Simulation summary

TASK gives Sn-on-Zn substitutional defect near the amorphous Al2O3/amorphous InGaZn4O7 heterointerface (a-InGaZn4O7 side, 2.7 Å from interface 2, site with 4 O nearest neighbors) (remark: one site in one model; the glass itself may hold the carrier; not converged with the cell's size; the same calculation in HSE06 missed its lab check) a (+2/0) charge transition level above the VBM of amorphous InGaZn4O7 of 1.53 eV.
HSE06 gives C-on-Hf substitutional defect near the amorphous HfO2/amorphous InGaZn4O7 heterointerface (a-HfO2 side, 1.2 Å from interface 1, site with 5 O nearest neighbors) (remark: one site in one model; includes a wider rearrangement of the stack; involves a charge at which the stack's own anions bond to each other; this method missed its lab check) a (+2/0) charge transition level above the VBM of amorphous InGaZn4O7 of 1.62 eV, a thermodynamic transition level (+2/0), energy below the conduction band minimum of amorphous InGaZn4O7 of 0.85 eV, a (+2/0) charge transition level above the VBM of amorphous HfO2 of 1.36 eV and a thermodynamic transition level (+2/0), energy below the conduction band minimum of amorphous HfO2 of 4.19 eV.